First-principles data

formula; space group; system; functional; remark; energy of formation [eV]
InGa2As3; Pmm2; neutral Ga-on-In antisite, 24-atom cell, from the pure elements; MACE-MPA-0 (machine-learned potential); -; -0.2
Ba4SrSn3O12; Im-3m; neutral Sn vacancy, 40-atom cell, from the pure elements; HSE06; doubtful: it includes the strain energy of another functional's geometry; 14.2
RhMg2Ca; No. 62; Mg(Ca)^{×}, 32-atom cell, from the pure elements; SCAN+rVV10; doubtful: it includes the strain energy of another functional's geometry; 0.4
PaP2; No. 129; V(Pa)^{×}, 24-atom cell, P-rich; MACE-MPA-0 (machine-learned potential); -; 2.0
AlTa2ZrC2; No. 194; H(i)^{×}, 48-atom cell, from the pure elements; vdW-DF3-opt2; doubtful: it includes the strain energy of another functional's geometry; 0.2
Ga2Sn2Bi; I4/mmm; neutral Bi vacancy, 25-atom cell, from the pure elements; PBEsol; -; 0.3
Pt3SSe2Te3; No. 8; V(Se)^{×} (site 2 of 2), 27-atom cell, from the pure elements; HSE06; doubtful: it includes the strain energy of another functional's geometry; 1.6
MgCd2S2Se; Cm; neutral Cd vacancy (site 4 of 4), 36-atom cell, from the pure elements; PET-OMAD-S (machine-learned potential); -; 3.5
Mo3S3I; No. 148; V(Mo)^{×}, 28-atom cell, from the pure elements; PBEsol; -; 2.5
Y2Sn3Sb; I41/amd; neutral Sn vacancy (12-fold site), 24-atom cell, from the pure elements; r2SCAN; -; 1.4
GaCa5Ge2; No. 140; Ge(Ga)^{×}, 32-atom cell, from the pure elements; SCAN; doubtful: it includes the strain energy of another functional's geometry; -0.8
Zn3PdSr4; No. 25; V(Zn)^{×} (site 3 of 3), 32-atom cell, from the pure elements; HSE06; doubtful: it includes the strain energy of another functional's geometry; 0.6
NiCu3Ca2As4; No. 115; V(As)^{×} (site 3 of 3), 30-atom cell, from the pure elements; r²SCAN+SOC; doubtful: it includes the strain energy of another functional's geometry; 3.3
Ti2CuAl; Pmmm; neutral Ti-on-Cu antisite, 32-atom cell, from the pure elements; WC; doubtful: it includes the strain energy of another functional's geometry; 0.4
CsGeO6I; No. 149; Li(i)^{×}, 27-atom cell, from the pure elements; r2SCAN; -; -2.1
Sc3Si5; No. 157; V(Si)^{×} (3-fold site), 24-atom cell, Sc-rich; vdW-DF-C09; doubtful: it includes the strain energy of another functional's geometry; 0.0
Sn2Cu4AgPd; No. 6; Sn(Pd)^{×}, 32-atom cell, from the pure elements; PBEsol; -; 2.0
Ir4FeCa2Ge3; No. 115; Ca(i)^{×}, 30-atom cell, from the pure elements; MACE-MPA-0 (machine-learned potential); not the ground state; 2.4
PtRhMo; No. 107; Rh(Pt)^{×}, 27-atom cell, from the pure elements; MACE-MPA-0 (machine-learned potential); -; 0.3
La4GeAsS2; No. 10; V(As)^{×}, 32-atom cell, from the pure elements; r2SCAN; -; 4.3
Be2Zn3Se5; R3m; neutral Se vacancy (site 4 of 5), 40-atom cell, from the pure elements; optB88-vdW; doubtful: it includes the strain energy of another functional's geometry; 5.0
Ra2IrNiO6; Fm-3m; neutral Ni interstitial, 30-atom cell, from the pure elements; HSE06; doubtful: it includes the strain energy of another functional's geometry; 0.9
TiIrGe; Pnma; neutral Ir vacancy, 24-atom cell, from the pure elements; HSE06; doubtful: it includes the strain energy of another functional's geometry; 1.9
ZnCdMgO3; No. 186; V(O)^{×} (next to 1 Mg and 3 Zn), 48-atom cell, from the pure elements; PBEsol; doubtful: it includes the strain energy of another functional's geometry; 4.3